Relaxed structures from a DFT study of N on O's site next to Si on La's site in La2O3 (P-3m1); on the O site with 4 La at 2.37 to 2.45 Å

They can include metastable forms, forms that only their symmetry keeps from distorting, and reference structures, such as a clean host or a free molecule. Many lattices were held, and may come from another functional. Learned potentials proposed many of the starting structures, and made any amorphous part.

A supercell with the defect (47 La, 1 N, 71 O and 1 Si atoms), relaxed in r2SCAN:
120
Lattice="0 13.6321 0 11.8057 -6.816 0 0 -6.816 -12.254" pbc="T T T"
O 7.862 0.022 -12.252
O 9.817 -10.229 -12.241
O 3.993 -6.414 -12.165
O 9.797 -3.462 -12.197
O 1.979 -3.316 -12.211
O 6.238 3.233 -12.182
O 1.67 3.177 -12.145
La 5.885 -7.942 -10.79
La 0.032 -4.539 -10.777
La 3.945 -4.499 -10.753
La 7.865 -4.524 -10.761
La 9.875 -1.167 -10.766
La 1.918 -1.113 -10.751
La 5.954 -1.09 -10.76
La 3.908 2.305 -10.8
La 1.98 5.679 -10.823
La 9.818 -8.003 -10.739
La 11.776 -4.556 -10.735
La 7.893 2.267 -10.735
O 3.932 4.564 -10.154
O 11.787 -9.088 -10.08
O 9.764 -5.757 -10.102
O 1.956 -5.683 -10.087
O 5.937 -5.68 -10.054
O 7.882 -2.258 -10.099
O 3.949 -2.141 -10.119
O 5.87 1.138 -10.065
O 9.912 1.09 -10.112
O 0.016 4.569 -10.058
O 7.86 -9.06 -10.037
O 1.982 1.124 -10.035
O 11.801 -11.356 -8.32
O 5.886 -7.957 -8.292
O 9.825 -7.975 -8.262
O 3.944 -4.498 -8.273
O 7.898 -4.53 -8.311
O 1.943 -1.139 -8.274
O 5.937 -1.123 -8.292
O 9.859 -1.142 -8.286
O 3.923 2.32 -8.322
O 7.899 2.263 -8.258
O 1.983 5.682 -8.321
O 11.769 -4.542 -8.248
La 5.929 -5.675 -7.674
La 7.897 -2.278 -7.654
La 3.942 -2.219 -7.701
La 1.974 1.158 -7.653
La 5.877 1.169 -7.673
La 3.926 4.563 -7.654
La 1.962 7.956 -7.684
La 11.79 -9.106 -7.631
La 9.823 -5.708 -7.636
La 9.863 1.124 -7.649
La 7.848 4.541 -7.626
La 0.03 4.557 -7.64
O 3.967 0.036 -6.198
O 7.832 -6.776 -6.102
O 11.788 -6.831 -6.104
O 1.938 -3.436 -6.138
O 5.957 -3.399 -6.145
O 7.864 -0.039 -6.084
O 1.985 3.429 -6.118
O 5.891 3.38 -6.102
O 9.878 3.39 -6.081
O 0.046 6.847 -6.11
O 3.93 6.866 -6.118
O 9.773 -3.383 -6.048
La 3.932 -4.569 -4.795
La 5.95 -1.11 -4.777
La 1.931 -1.117 -4.721
La 9.856 -7.967 -4.587
La 7.874 -4.531 -4.621
La 9.814 -1.16 -4.578
La 0.009 2.273 -4.597
La 3.944 2.3 -4.634
La 7.861 2.26 -4.594
La 1.967 5.718 -4.592
La 5.91 5.722 -4.584
La 0 9.085 -4.628
O 3.963 -2.272 -4.163
O 9.856 -5.693 -3.954
O 1.973 1.104 -3.99
O 9.823 1.116 -3.953
O 3.943 4.585 -3.963
O 0.041 11.386 -3.958
O 7.789 -2.223 -3.893
O 5.898 1.059 -3.928
O 0.007 4.549 -3.943
O 7.864 4.546 -3.949
O 2.054 8.011 -3.917
O 5.821 8.011 -3.92
Si 3.882 -2.228 -2.452
O 7.909 -4.563 -2.228
N 2.425 -1.389 -2.167
O 3.932 2.325 -2.234
O 7.836 2.254 -2.156
O 11.772 2.258 -2.224
O 1.969 5.734 -2.159
O 3.951 9.755 -2.151
O 5.344 -1.458 -2.15
O 9.808 -1.163 -2.133
O 0.048 2.244 -2.145
O 9.885 5.65 -2.138
O 5.91 5.736 -2.145
La 9.865 -5.698 -1.522
La 7.767 -2.317 -1.486
La 2.077 1.01 -1.544
La 5.812 1.079 -1.501
La 9.825 1.126 -1.522
La 0.016 4.543 -1.508
La 7.874 4.545 -1.51
La 3.934 4.579 -1.524
La 1.982 8.069 -1.497
La 5.888 8.083 -1.498
La 0.171 11.336 -1.531
O 0.141 -0.085 -0.072
O 7.66 -0.121 -0.129
O 3.933 7.086 -0.149
O 5.893 3.407 -0.013
O 0.018 6.832 -0.001
